Calculated properties

Zn₈SeTe₇ in P4̄m2, #115 by HSE12 => calculated smallest direct gap 2.430 eV
Ca4MnFeN4 in Cm by MACE-MPA-0 (machine-learned potential) (remark: not the ground state) => G_H 41.73 GPa, Young's modulus E in the Hill approximation 105.2 GPa, maximum zone-centre vibrational frequency of the computational cell 592.7 cm-1, energy of mixing ΔE_mix (reference states: Ca₂FeN₂ and Ca₂MnN₂, both in space group C2/m) -6.469 meV atom⁻¹, isotropic Poisson ratio (VRH) 0.261, isotropic aggregate V_P 6.048 km s⁻¹